Computed values

SrPdSi (space group P213), (001) surface, 9.7 Å film by r²SCAN+rVV10 => electronic DOS in a window of about ±0.2 eV centered on the Fermi energy 0.566 states/eV per atom
GaAl4N2P3 (space group I-4m2), (100) surface, 7.2 Å film by r²SCAN+D3(BJ) => electron affinity χ 3.93 eV